| Crystal | Symmetry | System | Theory | Remark | Result |
|---|---|---|---|---|---|
| Si(110), with one H on each top Si atom | - | etch step H2O2(g) → H2O (near the surface, with no covalent bond to it) + O (on the site's own Si and its neighbour H), with the surface's Si-H (the named bond) parted (the first reaction of H2O2 near the Si-H end group's bond of (*Si)(*SiH)2SiH), 1.25 nm² cell | HSE06-D3(BJ)//r2SCAN+rVV10 | its k-points omit Γ, so the gap may be too wide | calculated initial thin-slab band gap including surface states 2.51 eV; slab valence band maximum (VBM) including surface states, relative to vacuum, before reaction -5.54 eV; vacuum-referenced lowest unoccupied eigenvalue of the slab prior to the step -3.03 eV; calculated band gap of the thin slab at the transition state, including surface states 1.71 eV; calculated thin-slab band gap including surface states with the products adsorbed 2.51 eV |
| dissociation of adsorbed CCF₃ into adsorbed CCF₂ and F on Ir(100) | - | - | r2SCAN+rVV10//rev-vdW-DF2 | the same calculation in rev-vdW-DF2 missed its lab check | ETS − EIS, with the adsorbed reactant as initial state 1.12 eV |
| in-plane diffusion of the B interstitial within the (101) twin boundary in C54 TiSi₂ | - | with a the shortest axis and c the longest | RPBE | not checked against measurements | segregation energy of the defect from the TiSi₂ lattice interior (negative = trapped at the boundary) 0.18 eV |
| bare Pd(111) | - | ordered monolayer of the amine C8H19N (R-NH2 → RNH2*, R = octyl), 4.36 molecules per nm², 2 per cell | r2SCAN+rVV10 on rev-vdW-DF2 geometries | not checked against measurements; r2SCAN+rVV10's magnetism here may be an artefact | monolayer formation energy per molecule from the uncoated substrate and the vapor (negative values favorable) -1.62 eV; bare-surface work function Φ0 5.34 eV |
| SiH₃N(CH₃)₂/RhSi(011) (MnP-type, b < a < c setting, Si-terminated) with 7.6 Cl/nm² preadsorbed | - | 1.58 nm² cell | optB88-vdW//rev-vdW-DF2 | the same calculation in rev-vdW-DF2 missed its lab check on clean surfaces; the layer rearranges into a higher form than its reference, and a lower one may exist; an adsorbed state may be short-lived; it may split as it lands | shift in adsorption energy vs. the clean surface (positive if weaker) 0.85 eV |
| 4H-SiC | P6₃mc | complex formed by magnesium substituting for silicon and boron substituting for silicon, in its lowest form at each charge | r²SCAN | not checked against measurements | min eig(Pij), elastic dipole tensor, q = -2, EF − E_VBM = 0 (positive for expansion) -2.6 eV; second-largest principal value of the elastic dipole tensor Pij at q = -2 with the Fermi level at the valence band edge (positive sign for expansion) 0.0 eV; maximum eigenvalue of the elastic dipole tensor Pij for q = -2 and EF = E_VBM (positive = expansive) 8.2 eV |
| a-In-Ga-O (cation ratio In:Ga = 1:2) | - | O atom (bonded to 2 In and 1 Ga; 2.63 Å from the defect) at an O vacancy (charge +2; the missing O was bonded to 1 In and 2 Ga; nearest metals Ga at 1.8 Å, In at 2.1 Å, Ga at 2.6 Å, Ga at 3.2 Å and In at 3.3 Å) | LAK on r2SCAN geometries | such values missed their lab check; a learned potential made the glass; includes a lasting rearrangement of the glass | ¹⁷O NMR quadrupolar coupling parameter C_Q 4.13 MHz |
| ZrSSe (S-Zr-Se from the bottom) on ZrSe₂ bilayer with the ZrSe₂ layer on AbC and the ZrSSe layer on BcA sites | - | sites lettered from the bottom, anions in capitals, strained to a common lattice | optB86b-vdW | not checked against measurements | ΔV (top vacuum − bottom vacuum) -91.0 mV; rigid-layer shear (C) mode frequency 10.1 cm⁻¹; layer-breathing mode (LBM) frequency for rigid layers 32.2 cm⁻¹ |
| Br diffusion along the Σ5 (310)[001] symmetric tilt grain boundary in fcc Rh | - | - | GGA-PBEsol | the same calculation in r2SCAN missed its lab check | [001] diffusion activation energy, migration plus any defect formation 1.74 eV; [1-30] diffusion activation energy, migration plus any defect formation 1.72 eV; activation energy difference relative to bulk diffusion, along the easiest direction -1.60 eV; activation enthalpy of s·δ·Dgb relative to volume diffusion, lowest-energy direction -3.05 eV |
| non-crystalline HfO₂ layer over a non-crystalline InGaZnO₄ underlayer | - | O atom (bonded to 1 H at 0.97 Å and 3 Hf at 2.21 to 2.41 Å; bonded to the added H; 2.9 Å into the amorphous HfO2 from the interface) at interstitial H (charge +1; 3.3 Å into the amorphous HfO2 from the interface) in a stack | HSE06 ΔSCF | atoms' shifts narrowly missed their lab check; one small model of the interface | O 1s binding energy shift relative to the average inside the defect-free amorphous HfO₂ 2.56 eV |
| reaction Ni(iPr-dad)2* → Ni(CH3CH(CH3)NCHCHNC(CH3)CH3)(iPr-dad)* + H* on Ni(111) | - | iPr-dad: 1,4-diisopropyl-1,4-diazabutadiene | rev-vdW-DF2 | this method puts whole depositions too far uphill; close to its periodic image, so may depend on the cell's size | reaction energy relative to isolated adsorbed species, without coadsorbate interactions -0.85 eV |
| an In dangling bond (backed by two As and two O) with added F near the interface of Al2O3 on In-terminated InAs(001) | - | 1.0 Å into the InAs from interface 1, the upper cation-terminated (001) face of InAs against Al2O3 | HSE | one site in one model; shallow levels aren't counted; a lower structure may be missing; the passivant also bonds to other atoms | q (E_VBM ≤ EF ≤ E_CBM, InAs) 0.00 e |
| wurtzite AlN | P63mc | Os on Al's site, charge +2, spin 1/2, about Cs symmetry, nucleus: N with 1 Os at 1.94 Å and 3 Al at 1.94 to 1.95 Å, 1.94 Å from the atom with the most spin | HSE | - | isotropic part of the nitrogen-14 hyperfine tensor -0.69 MHz; axial part b of the ¹⁴N hyperfine interaction (A∥ = a_iso + 2b) 1.62 MHz; ∫(ρ↑ − ρ↓) dV over the atom's Voronoi cell 0.018 electrons; site-projected net spin of p character (PAW sphere) 0.006 electrons |
| gaseous NbF4(NHtBu) | - | name: (tert-butylamido)tetrafluoroniobium | B2GP-PLYP-D3(BJ)//ωB97X-D3(BJ) | not checked against measurements | vertical ionization potential 10.16 eV; vertical electron affinity EA_v 1.00 eV; adiabatic electron affinity 1.60 eV; anion VDE 2.08 eV |
| am-In₂O₃ | - | In atom (with a share of the trapped electrons; neighbours O at 2.09, 2.14, 2.21 and 2.22 Å; nearest metal In at 3.16 Å; 4.34 Å from the defect) at interstitial H (charge -1; as a hydroxyl; nearest metals In at 2.5 Å, In at 2.7 Å, In at 2.8 Å, In at 2.9 Å and In at 2.9 Å) | r²SCAN | a learned potential made the glass; it may ionize in a larger cell; metals trap two of the electrons, and in HSE06 such forms are almost never as stable as charge +1; includes a lasting rearrangement of the glass | additional s electron count in the atom's sphere compared with its defect-free value 0.09 |
| the gas-phase oxidative addition Ir(acac)(CO)2 + H2S → IrH(acac)(SH)(CO)2 | - | acac: acetylacetonate | PW6B95-D3(BJ)//ωB97X-D3(BJ) | the same calculation in ωB97M-V missed its lab check on transition metals' reaction enthalpies | heat of reaction ΔH at 298 K -10.7 kJ/mol |